Calculated properties

Ni3P [I-4] (r2SCAN structure) was studied in LAK, where its areal ballistic conductance for transport normal to the (001) plane equals 0.609 ×10¹⁵ S/m², its areal ballistic conductance for transport normal to the (100) plane equals 0.354 ×10¹⁵ S/m², its areal ballistic conductance for transport normal to the (110) plane equals 0.351 ×10¹⁵ S/m², its areal ballistic conductance for transport normal to the (101) plane equals 0.576 ×10¹⁵ S/m² and its areal ballistic conductance for transport normal to the (111) plane equals 0.550 ×10¹⁵ S/m².

Within detailed balance with unit sticking on RPBE//rev-vdW-DF2, Si-terminated HfSi(210) (lattice constants b < c < a) with adsorbed SiClI₃ (remark: the same calculation in rev-vdW-DF2 missed its lab check on binding energies; an adsorbate has partly split; a pose with a barely broken bond is lower; some starts fell apart, so it may be short-lived) is found to have a log10 of the desorption rate constant in s⁻¹ at 200 °C of 6.6, a log10 of the desorption rate constant in s⁻¹ at 300 °C of 8.3 and a log10 of the desorption rate constant in s⁻¹ at 400 °C of 9.5.

Within r2SCAN meta-GGA, an O atom (bonded to 1 In and 3 Zn; 3.02 Å from the defect) at interstitial H (charge -1; as a hydroxyl; nearest metals Zn at 2.5 Å, In at 2.6 Å, In at 2.7 Å, Zn at 2.8 Å and In at 2.8 Å) in non-crystalline In-Zn oxide of metal composition In:Zn = 1:1 (remark: such values missed their lab check; a learned potential made the glass; it may ionize in a larger cell; metals trap two of the electrons, and in HSE06 such forms are almost never as stable as charge +1; includes a lasting rearrangement of the glass; the sign means little, as η is near 1) is found to have a C_Q(¹⁷O) of 1.85 MHz and a quadrupole asymmetry parameter η of 0.92.

The I2 stacking fault on (0001) in Ru [P63/mmc] (under 3% tensile strain along the plane's normal, counting the work against that constant stress) was studied in r2SCAN meta-GGA (remark: rough), where its expansion normal to the fault plane equals 0.09 angstrom.

the reaction Al(CH3)2(Cp)* → Al(CH3)(Cp)* + CH3* on Al-terminated θ-CuAl2(001) was studied in rev-vdW-DF2, where its transition-state Al–C bond length for the bond being broken equals 2.77 angstrom, its abs(ν_imag) at the TS, rigid slab equals 44 1/cm and its ΔE_ZPE‡ for the forward reaction equals -0.03 eV.

a freestanding (001)-oriented nonpolar Pbcn HfO₂ thin film with a thickness of 8 cation layers (indexed on a 4.9 × 5.7 × 5.2 Å cell, bare) was studied in r2SCAN+rVV10 (remark: not checked against measurements; the k-mesh can miss a band edge), where its electron affinity E_vac − E_C (bulk E_C, avg. of both faces) equals 2.29 eV.

Within GGA-PBEsol, interfacial Ta at coincident Mo(110)/w-AlN(0001̄) (N-terminated) (one solute atom per 0.84 nm², matched at 6:5 surface cells, rotated by 19.5°, AlN strained by 1.4% and -0.6%) (remark: the same calculation in r2SCAN missed its lab check; an idealized interface, with no sites tried inside the AlN) is found to have a free-surface minus interface segregation energy per solute atom (Rice-Wang, negative = embrittling), with the solute on the Mo fracture surface of 0.18 eV.

gaseous Co(CO)2(NO)(PH3) (name: dicarbonyl(nitrosyl)(phosphine)cobalt) was studied in ωB97M-V//ωB97X-D3(BJ) (remark: spin-contaminated), where its Co 3d AO contribution to the ionized MO (vertical ionization) equals 71 %, its O 2p AO contribution to the ionized MO (vertical ionization) equals 7 %, its P 3p AO contribution to the ionized MO (vertical ionization) equals 7 %, its C 2p AO contribution to the ionized MO (vertical ionization) equals 6 % and its root-mean-square orbital radius r_rms of the electron removed by vertical ionization equals 1.4 angstrom.

An O atom (of a hydroxyl; neighbours Ga at 1.88 Å (which has 4 O), Zn at 2.17 Å (4 O); H at 0.972 Å; 0.97 Å from the defect) at interstitial H (charge +1; as a hydroxyl; nearest metals Ga at 2.4 Å, Zn at 2.7 Å, Zn at 2.9 Å, Zn at 2.9 Å and Ga at 3.1 Å) in reduced-density amorphous InGaZnO₄ (ρ = 5.24 g cm⁻³) was studied in LAK ΔSCF on r2SCAN geometries (remark: a learned potential made the glass; without the cell's charged background, about 0.2 eV higher per unit of positive charge), where its O 1s BE shift vs. mean O BE of the defect-free film equals 1.86 eV.

gaseous IrF5 (name: iridium pentafluoride) was studied in CCSD(T)//ωB97X-D3(BJ) (remark: not checked against measurements), where its E(neutral) − E(anion) with both at the neutral equilibrium geometry equals 4.58 eV, its adiabatic electron affinity EA_ad equals 5.05 eV and its VDE (anion) equals 5.30 eV.

A C atom (in C2H6ClSi; bonded to 3 H and Si; one of 2 alike) of the adsorbed product of the step O-H* + SiMe3Cl → O-SiMe2Cl* + CH4 on amorphous SiO₂ with 4.1 OH groups/nm² (coverage 0.69 per nm²) was studied in HSE06 ΔSCF on r2SCAN+rVV10 geometries (remark: its lab check passed, but had no case like this; one small patch, and a learned potential made the glass; the surface is metastable, as it has a lower form; the product may have lower forms), where its C 1s core ionization energy (relative to the vacuum level of the surface with no adsorbate, calibrated using one experimental peak) equals 290.20 eV.

a free-standing (110) film of 6 cation layers cut from tetragonal (P42/nmc) Hf0.5Zr0.5O2 (indexed on a 3.6 × 3.6 × 5.2 Å cell, Hf and Zr in alternate planes, at -1.5% biaxial strain, bare) was studied in PBEsol on r2SCAN+rVV10 geometries (remark: not checked against measurements; it may have no barrier to the lower form; only metastable), where its surface energy σ (mean of both faces, relative to the equally strained crystal) equals 1.77 J/m2, its ΔE vs. unstrained bulk m-phase (P21/c) equals 590.0 meV per cation and its absolute value of the vacuum-level discontinuity across the film equals 0.01 eV.

gaseous CH3CH2CH2CH2CH2CH2NH was studied in ωB97M-V//ωB97X-D3(BJ) (remark: not checked against measurements), where its adiabatic ionisation energy to the rearranged cation equals 5.07 eV.

the gas-phase dissociative ionization e⁻ + SiCl2(CO) → SiCl(CO)⁺ + Cl + 2 e⁻ was studied in PBE0-D3(BJ)//ωB97X-D3(BJ) (remark: not checked against measurements), where its thermochemical threshold at 0 K equals 11.35 eV.

the gas-phase dissociation GaMe2(OiPr) → GaMe(OiPr) + CH3 was studied in r2SCAN-D4//ωB97X-D3(BJ) (remark: not checked against measurements), where its dissociation energy at 0 K equals 2.92 eV.

the short-circuited ZrB₂/wz-Al₀.₇₅Sc₀.₂₅N/ZrB₂ heterostructure (Zr-terminated electrodes, all layers (0001)-oriented) (8 cation planes thick, ordered alloy with zigzag chains of the rarer cation, AlB2-type ZrB2 strained to fit the film, abrupt single-domain model) was studied in PBEsol on r2SCAN+rVV10 geometries (remark: the same calculation in HSE06 missed its lab check; carriers spilled into the film in r2SCAN+rVV10, so barriers and fields reflect a pinned band edge, not the interface), where its electron barrier height for polarization directed away from the interface equals -0.09 eV, its electron SBH at the interface on the head side of the polarization vector equals 1.68 eV, its hole injection barrier at the electrode from which the polarization points away equals 3.82 eV and its Schottky barrier for holes Φ_Bp (P toward the contact) equals 2.06 eV.